First-principles data

Ba$_{2}$RuIrSi$_{2}$ (P$\bar{4}$m2) by r2SCAN+rVV10 → shear modulus G 21.8 GPa, modulus of elasticity in tension 53.6 GPa, Poisson coefficient 0.23, theoretical density 6.21 g/cm³, incompressibility K 22.6 GPa, universal anisotropic index 7.6
CeGdO2I2 (P4mm) by r2SCAN+rVV10 → effective mass of conduction electrons within the a–b plane 2.2 mₑ